Simulation summary

A (101)-oriented surface of TaCu₅ in #123 (7.8 Å slab) was studied in hybrid DFT (HSE06), where its calculated VBM–CBM gap equals 0.00 eV. Sr4Mg3 in I4/mmm was studied in vdW-DF3-opt2, where its calculated VBM–CBM gap equals 0.00 eV. A (111)-oriented surface of Sc₂Ir₆B in #225 (9.2 Å slab) was studied in DFT-LDA, where its calculated VBM–CBM gap equals 0.00 eV. Within r2SCAN+D3(BJ)-ATM, a (100)-oriented surface of FrLiMgTe₂ in #119 (11.5 Å slab) (remark: doubtful: the cells may differ in a second way, such as a distortion that only some of them made, so their differences needn't come from the stated change) is found to have a calculated VBM–CBM gap of 1.95 eV. A (112̄0)-oriented surface of Ni₂AuSn₂ in #156 (4.3 Å slab) was studied in hybrid DFT (HSE06), where its calculated VBM–CBM gap equals 0.00 eV. Within DFT (r2SCAN), a (100)-oriented surface of Pd₈AgZn₂ in #12 (13.1 Å slab) is found to have a calculated VBM–CBM gap of 0.00 eV. Within EV93, Se₂Te in #5 is found to have a calculated VBM–CBM gap of 0.45 eV. The (101) surface of SrNi4Ga2 in I4/mcm (13.1 Å film) was studied in DFT (r2SCAN), where its calculated VBM–CBM gap equals 0.00 eV. Within B1WC, SbAsSe₄ in #8 is found to have a calculated VBM–CBM gap of 1.24 eV. A (101)-oriented surface of BaRh₂Ge₂ in #139 (3.9 Å slab) was studied in PBEsol+DMFT, where its calculated VBM–CBM gap equals 0.00 eV. Within r2SCAN+D3(BJ)-ATM, Ta₄Ru in #87 is found to have a calculated VBM–CBM gap of 0.00 eV. Within hybrid DFT (HSE06), a (010)-oriented surface of In₆Ga₂Bi in #12 (7.0 Å slab) is found to have a calculated VBM–CBM gap of 0.00 eV. Within hybrid DFT (HSE06), a (110)-oriented surface of Cu₂AlTeSe₂ in #36 (11.9 Å slab) is found to have a calculated VBM–CBM gap of 0.00 eV. La3FeAu in C2/m was studied in HISS, where its calculated VBM–CBM gap equals 0.00 eV. A (010)-oriented surface of RuRh₂Pt₆ in #12 (7.7 Å slab) was studied in HSE03, where its calculated VBM–CBM gap equals 0.00 eV. Within DFT (PBEsol), cadmium polonide (CdPo) in #216 is found to have a calculated VBM–CBM gap of 0.00 eV. Ti₂ZnAl₃ in #194 was studied in PBEsol+DMFT, where its calculated VBM–CBM gap equals 0.00 eV. The (10-10) surface of GaSiO3 in P-31m (8.1 Å film) was studied in MS-B86bl, where its calculated VBM–CBM gap equals 3.54 eV. Within DFT (r2SCAN), a (001)-oriented surface of MgIn₂ in #15 (20.6 Å slab) is found to have a calculated VBM–CBM gap of 0.00 eV. La₂PtAl in #160 was studied in hybrid DFT (HSE06), where its calculated VBM–CBM gap equals 0.00 eV. Mg₂InPN₄ in #31 was studied in DFT (r2SCAN), where its calculated VBM–CBM gap equals 2.38 eV. A (100) film of Au₃Ag₈ (thickness ≈ 9 Å, indexed as {510} in the underlying cubic cell, Zn substituted for the outermost Ag) was studied in DFT (r2SCAN), where its calculated VBM–CBM gap equals 0.00 eV. B₈P₆SbAs in #38 was studied in DD-r2SCANH, where its calculated VBM–CBM gap equals 1.74 eV. A (112̄0)-oriented surface of TaNi₂P₂ in #164 (14.6 Å slab) was studied in hybrid DFT (HSE06), where its calculated VBM–CBM gap equals 0.00 eV.